compound & space group & functional & result \\
\hline
Sr5SnSe6 & C2/m & r2SCAN+rVV10 & elastic constant (C44) 39.9 GPa; elastic constant (C55) 39.9 GPa; elastic constant (C66) 30.0 GPa; elastic constant (C15) -13.8 GPa; elastic constant (C25) 13.7 GPa; elastic constant (C35) 0.0 GPa \\
TlPuVO$_{6}$ & #5 & r²SCAN & electron mass (at 2° from a) 12 m_e; electron mass (along b) 17 m_e \\
Pd$_{3}$S & #63 & r²SCAN & interband ε2 (0.5 eV) 60; interband ε2 (0.75 eV) 36; interband ε2 (1 eV) 25; interband ε2 (1.25 eV) 33; interband ε2 (1.5 eV) 31; interband ε2 (2 eV) 13 \\
Ca$_{5}$Pt$_{2}$Au & #140 & r²SCAN & unscreened plasma energy of free electrons 2.85 eV; least unscreened plasma energy over polarisations 2.73 eV; lowest plasmon 10.26 eV; plasmonic quality −ε1/ε2 at 633 nm 0.48; sunlight absorbed by an opaque piece 42 %; daylight through a 10 nm film 38 % \\
CaCu4Si2 & I4/mcm & r²SCAN & states at the Fermi level per eV per atom of its element (Ca 3d) 0.26; states at the Fermi level per eV per atom of its element (Cu 3d) 0.10; states at the Fermi level per eV per atom of its element (Si 3p) 0.41 \\
ScNbSn & #129 & r²SCAN & nearest neighbours (Nb–Nb) 2.89 Å; nearest neighbours (Nb–Sn) 2.93 Å; nearest neighbours (Sc–Sn) 2.95 Å \\
HfRhSi$_{2}$ & #63 & r²SCAN & permittivity at 633 nm (ε1) 0.99; permittivity at 633 nm (ε2) 17 \\
Cs3KNa2As2 & P3m1 & r2SCAN+rVV10 & mean electron effective mass 0.19 electron masses \\
RhAsS4 & C2/m & r2SCAN+rVV10 & hole mass (along b) 0.88 m_e; hole mass (along [10−1]) 1.5 m_e; hole mass (at 25° from the normal to the ab plane) 3.6 m_e \\
NbV$_{2}$MoTe$_{8}$ & #25 & r2SCAN+rVV10 & log moment slope with log volume 1.90; hydrostatic bulk modulus 26.9 GPa \\
Tl$_{3}$Y$_{3}$SnS$_{8}$ & #166 & r2SCAN+rVV10 shifted to the HSE06 gap & computed onset above band gap 1.03 eV; onset of direct absorption at 10 per μm 3.52 eV; direct absorption at 589 nm 0.76 per μm; efficiency of an ideal solar cell 0.5 μm thick by direct absorption 5.9 % \\
Sc2AgAu & P4/mmm & r²SCAN & colour CIELAB (L*) 64; colour CIELAB (a*) 16; colour CIELAB (b*) 0.00; colour CIELAB (C*) 16 \\